First-principles data

compound, space group, theory, remark, result
Ca1 O4 Ru1, I4₁/a, AM05, -, maximum local spin moment 0.675 Bohr magnetons
Fe2Sb2O7, C2/m, rev-vdW-DF2, not the ground state, net spin moment 0.7 μB per atom